Calculated properties

At the r2SCAN+rVV10 level, SnGe6Si (R3m) shows a shear elastic modulus of 50 GPa and a tensile modulus of 121 GPa. At the r2SCAN meta-GGA level, CsBaRu2Ir2As4 (P-4m2) shows a shear elastic modulus of 39 GPa and a tensile modulus of 98 GPa. At the r2SCAN meta-GGA level, β-PtO2 (Pnnm) shows a shear elastic modulus of 99 GPa and a tensile modulus of 261 GPa. At the r2SCAN+D4 level, H2Si2O3 (C2) shows a shear elastic modulus of 12 GPa and a tensile modulus of 30 GPa. According to r2SCAN meta-GGA, Li2V7S8 (P-3m1) has a shear elastic modulus of 58 GPa and a tensile modulus of 143 GPa. According to r2SCAN+rVV10, CsPtIr2Te6 (P-31m) has a shear elastic modulus of 9 GPa and a tensile modulus of 24 GPa. At the r2SCAN+U level, GeMo31O47N (P1) shows a shear elastic modulus of 62 GPa and a tensile modulus of 168 GPa. According to r2SCAN meta-GGA, ScHf3C4 (R-3m) has a shear elastic modulus of 156 GPa and a tensile modulus of 377 GPa. At the r2SCAN meta-GGA level, B2 PtAl shows a shear elastic modulus of 38 GPa and a tensile modulus of 107 GPa. According to r2SCAN+U+rVV10, Co2TeO6 (P-31m) has a shear elastic modulus of 54 GPa and a tensile modulus of 133 GPa. At the r2SCAN meta-GGA level, Ba24PaZr2TcO32 (P4/mmm) shows a shear elastic modulus of 37 GPa and a tensile modulus of 96 GPa. At the r2SCAN+rVV10 level, Li4Ca3Si2N6 (C2/m) shows a shear elastic modulus of 80 GPa and a tensile modulus of 193 GPa.